Ba2MnReO6 (Fm-3m) by r²SCAN => average spin moment per Mn atom including induced moments 3.99 μ_B
Co2Pd (Fd-3m) by r²SCAN => D(EF) 0.69 per eV per atom
ZrBiSbO6 (P-31c, no. 163) by r²SCAN => principal EFG component Vzz at the O site 7.71 ×10²¹ V/m², ηQ(O) 0.56, magnitude of e²qQ/h at the O site 4.77 MHz, highest-frequency O NQR line 1.36 MHz
strontium selenogallate (I422, no. 97) by HSE => calculated Eg^dir 2.98 eV, calculated Eg^SOC 2.70 eV
C4H4O2N2 (P-1, no. 2) by r2SCAN+rVV10 => conduction-band effective mass at 5° to the b direction 2.1 m_e, electron effective mass in a direction tilted 9 degrees from the perpendicular to the ab plane 4.5 m_e, effective mass of conduction electrons along a direction inclined 16° to the reciprocal lattice vector a* 11 m_e
MgSc4C2Sb (P-6m2, no. 187) by r²SCAN => plasma energy 3.18 eV, r.m.s. Fermi speed 4.64 ×10⁵ m/s, ρλ 32.2 ×10⁻¹⁶ Ω m², lowest plasma frequency ωp 0.66 eV, maximum Drude plasma frequency 3.86 eV, product of resistivity and electron mean free path along the most favourable axis 22.2 ×10⁻¹⁶ Ω m²
AuNaBr4 (P2_1/c, no. 14) by HSE => calculated Eg 2.0 eV
ZnAu4Pd (C2/m, no. 12) by r²SCAN => resistivity–mean free path product along the worst axis 11.7 ×10⁻¹⁶ Ω m²
Ni2CoSc2 (Immm, no. 71) by r²SCAN => modulus of rigidity 22.0 GPa, E-modulus 62.1 GPa, Poisson ratio (ν) 0.41, density 5.80 g/cm3, bulk modulus under hydrostatic loading 118 GPa, universal elastic anisotropy index 18
TeSe3O9 (Cc, no. 9) by r²SCAN => Se–O nearest-neighbor distance 1.61 Å, Te–O nearest-neighbor distance 1.80 Å
Nb12WSn3 (Pmmm) by r²SCAN => average atomic basin volume of niobium from Bader analysis 17.0 Å³, average atomic basin volume of tungsten from Bader analysis 22.0 Å³, average atomic basin volume of tin from Bader analysis 22.5 Å³
Ca2AsP (R3m, no. 160) by r2SCAN+rVV10 => E_above_hull 87 meV atom⁻¹, cohesive energy (E_coh) 3.96 eV/atom, density 3.06 g/cm3